A neutral Al atom on Ge's site in clean Ge(111)-2×2 with adatoms (1.66 nm² cell) was studied in rev-vdW-DF2//r2SCAN+rVV10 (remark: r2SCAN+rVV10 missed its lab check; may include the trapping of the dopant's carrier), where its segregation energy from the sixth atomic layer to an adatom's place (negative if favourable) equals -0.04 eV, its segregation energy from the sixth atomic layer to the top atomic layer (a site that bears an adatom) (negative if favourable) equals 0.10 eV, its segregation energy from the sixth atomic layer to the top atomic layer (a threefold site) (negative if favourable) equals 0.67 eV, its segregation energy from the sixth atomic layer to the second atomic layer (negative if favourable) equals 0.36 eV and its segregation energy from the sixth atomic layer to the third atomic layer (negative if favourable) equals -0.09 eV.